Task: estimate the ωB97M-V/SMD//B3LYP-D4 with no outer waters result for the formation of [Ba(C5H7O2)(H2O)7]⁺ from [Ba(H2O)9]²⁺ and C5H7O2⁻ with release of 2 H2O in aqueous solution (ligand, in any protonation state: acetylacetonate) (remark: this method missed its lab check; the method's mean absolute error on like measurements is 8.1 log units).
Answer: base-10 logarithm of the binding constant K at 25 °C 5.8 and ΔG°_rxn(25 °C) -33.2 kJ mol⁻¹

Q: What does PBE0-D3(BJ)/SMD//B3LYP-D4 with no outer waters give for the aqueous equilibrium [GeF3]⁻ + F⁻ ⇌ [GeF4]²⁻ (remark: the same calculation in ωB97M-V/SMD missed its lab check; the method's mean absolute error on like measurements is 8.8 log units)?
A: The base-10 logarithm of the binding constant K at 25 °C is -3.1.

Task: estimate the DLPNO-CCSD(T)/CBS//B3LYP-D4 plus ωB97M-V/SMD solvation with no outer waters result for the aqueous complex-formation reaction Ag(H2O)5⁺ + CH2N5⁻ = Ag(CH2N5)(H2O)⁰ + 4 H2O (ligand, in any protonation state: 5-aminotetrazolate) (remark: the same calculation in ωB97M-V/SMD missed its lab check; the method's mean absolute error on like measurements is 9.5 log units; a structure keeps a stray imaginary mode).
Answer: base-10 logarithm of the binding constant K at 25 °C 11.4

Task: estimate the ωB97M-V/C-PCM//B3LYP-D4 with no outer waters result for the aqueous equilibrium [GaF5]²⁻ + F⁻ ⇌ [GaF6]³⁻ (remark: the same calculation in ωB97M-V/SMD missed its lab check).
Answer: base-10 logarithm of the binding constant K at 25 °C 2.1

Q: What does r2SCAN-D4/SMD//B3LYP-D4 with no outer waters give for the displacement of one H2O from [Fe(H2O)6]²⁺(aq) by C2H3O2⁻(aq) to form [Fe(C2H3O2)(H2O)5]⁺(aq) (ligand, in any protonation state: acetate) (remark: the same calculation in ωB97M-V/SMD missed its lab check; the method's mean absolute error on like measurements is 8.8 log units)?
A: The base-10 logarithm of the binding constant K at 25 °C is 8.2.

Task: estimate the r2SCAN-D4/SMD//B3LYP-D4 with no outer waters result for the aqueous-phase conversion of [Al(H2O)6]³⁺ to [Al(C2H6O7P2)(H2O)5]⁺ by uptake of C2H6O7P2²⁻ and loss of H2O (ligand, in any protonation state: 1-hydroxyethane-1,1-diphosphonate) (remark: the same calculation in ωB97M-V/SMD missed its lab check; the method's mean absolute error on like measurements is 8.8 log units).
Answer: base-10 logarithm of the binding constant K at 25 °C 22.2

Q: What does ωB97M-V/C-PCM//B3LYP-D4 with no outer waters give for the formation of [Cu(C3H3N2)2]⁻ from [Cu(C3H4N2)(OH)] and C3H3N2⁻ in aqueous solution with release of H2O (ligand, in any protonation state: imidazole) (remark: the same calculation in ωB97M-V/SMD missed its lab check)?
A: The base-10 logarithm of the binding constant K at 25 °C is 9.4.

Task: estimate the ωB97M-V/SMD//B3LYP-D4 with no outer waters result for [La(H2O)9]^3+ + C2H3O2^- <=> [La(C2H3O2)(H2O)8]^2+ + H2O (aqueous) (ligand, in any protonation state: acetate) (remark: this method missed its lab check; the method's mean absolute error on like measurements is 8.1 log units).
Answer: base-10 logarithm of the binding constant K at 25 °C 5.6 and ΔG°_rxn(25 °C) -31.9 kJ mol⁻¹

Q: What does PBE0-D3(BJ)/SMD//B3LYP-D4 with 12 explicit outer waters give for [Ru(H2O)6]³⁺(aq) + C6H4O2²⁻(aq) ⇌ [Ru(C6H4O2)(H2O)4]⁺(aq) + 2 H2O (ligand, in any protonation state: catecholate) (remark: the same calculation in ωB97M-V/SMD missed its lab check; the method's mean absolute error on like measurements is 2.2 log units)?
A: The base-10 logarithm of the binding constant K at 25 °C is 23.0.

Q: What does ωB97M-V/SMD//B3LYP-D4 with no outer waters give for the displacement of 2 H2O from [ScCl(H2O)7]²⁺ by Cl⁻ to yield [ScCl2(H2O)5]⁺ in water (remark: this method missed its lab check; the method's mean absolute error on like measurements is 8.1 log units)?
A: The base-10 logarithm of the binding constant K at 25 °C is 8.4 and the ΔG°_rxn(25 °C) is -48.1 kJ mol⁻¹.

Q: What does ωB97M-V/SMD//B3LYP-D4 with no outer waters give for the aqueous equilibrium [Cr(H2O)6]³⁺ + C6H5O7³⁻ ⇌ [Cr(C6H5O7)(H2O)3] + 3 H2O (ligand, in any protonation state: citrate) (remark: this method missed its lab check; the method's mean absolute error on like measurements is 8.1 log units)?
A: The base-10 logarithm of the binding constant K at 25 °C is 40.5 and the ΔG°_rxn(25 °C) is -231.2 kJ mol⁻¹.

Task: estimate the PBE0-D3(BJ)/SMD//B3LYP-D4 with no outer waters result for [Ru(H2O)6]³⁺(aq) + C7H4O3²⁻(aq) ⇌ [Ru(C7H4O3)(H2O)4]⁺(aq) + 2 H2O (ligand, in any protonation state: salicylate) (remark: the same calculation in ωB97M-V/SMD missed its lab check; the method's mean absolute error on like measurements is 8.8 log units).
Answer: base-10 logarithm of the binding constant K at 25 °C 40.3